We ran PET-OMAD-S (machine-learned potential) on the Sb3Se2Te2(1 1 0) surface in C2/m, No. 12 (t_film = 12.2 Å) and found that its surface energy is 0.27 J/m2.

We ran vdW-DF-cx on the IrPd3(1 0 0) surface in I4/mmm, No. 139 (t_film = 5.8 Å) (remark: doubtful: it includes the strain energy of another functional's geometry) and found that its surface energy is 2.46 J/m2.

When the Ge3O4(0 1 0) surface in Pbam, No. 55 (t_film = 12.5 Å) is calculated with DFT (r2SCAN), the surface energy is 0.43 J/m2.

When the GeRh2SiSr(1 1 0) surface in P4/nmm, No. 129 (t_film = 8.5 Å) is calculated with hybrid DFT (HSE06) (remark: doubtful: it includes the strain energy of another functional's geometry), the surface energy is 1.11 J/m2.

When the hcp Al(10-11) surface (t_film = 10.9 Å) is calculated with rev-vdW-DF2 (remark: doubtful: it includes the strain energy of another functional's geometry), the surface energy is 1.00 J/m2. Measurements on Al (fcc, Fm-3m) find a mean surface energy of 1.1 J/m².

When the CuNb3Ru4(1 0 0) surface in I4/mmm, No. 139 (t_film = 6.6 Å) is calculated with hybrid DFT (HSE06) (remark: doubtful: it includes the strain energy of another functional's geometry), the surface energy is 2.78 J/m2.

We ran DFT-PBEsol on the Al3Ga2RuSc3(10-10) surface in P-62m, No. 189 (t_film = 22.9 Å) and found that its surface energy is 1.71 J/m2.

We ran r2SCAN+SOC on the C2SbSc4Te(11-20) surface in P-6m2, No. 187 (t_film = 5.2 Å) (remark: doubtful: it includes the strain energy of another functional's geometry) and found that its surface energy is 1.35 J/m2.